| Compound | Case | Method | Remark | Result |
|---|---|---|---|---|
| interfacial Mo in the Cu(111)/N-TiN(111) coincidence interface (N-terminated TiN) | solute coverage 1 atom per 0.66 nm², 4:3 coincidence cell, 30° rotation, TiN strained -2.4% and -2.4% | DFT-r2SCAN | not checked against measurements; an idealized interface, with no sites tried inside the TiN; the two sides sheared, so it depends on the coverage | E_seg^FS, solute from a bulk substitutional site in Cu to the Cu fracture surface (negative = binding) 0.03 eV |
| Re at the Σ5 (210)[001] symmetric tilt grain boundary in fcc Cu | one solute atom per 0.86 nm² | DFT-r2SCAN | not checked against measurements | surface binding energy of the solute relative to a substitutional site in bulk Cu, negative for binding, at the most stable site on either fracture surface -0.35 eV |
| In at the Cu(111)/N-terminated wurtzite AlN(000-1) coincidence interface | solute coverage 1 atom per 0.72 nm², 13:9 coincidence cell, 13.9° rotation, AlN strained -2.2% and -2.2% | DFT-r2SCAN | not checked against measurements; an idealized interface, with no sites tried inside the AlN; the cell's two interfaces act on each other across the thin layer; the fracture surfaces are metastable; the conductor would break within itself first | E_seg^FS, solute from a bulk substitutional site in Cu to the Cu fracture surface (negative = binding) -1.44 eV |
| Pd at the coincidence interface of Cu(111) with C-terminated 3C-SiC(-1-1-1) | one solute atom per 0.72 nm², matched at 13:9 surface cells, rotated by 13.9°, SiC strained by -1.4% and -1.4% | DFT-r2SCAN | not checked against measurements; an idealized interface, with no sites tried inside the SiC; includes a transfer of charge that parted faces wouldn't have | ΔE_seg (free surface) for a solute moving from a bulk Cu substitutional site onto the SiC fracture surface, negative if bound 0.90 eV |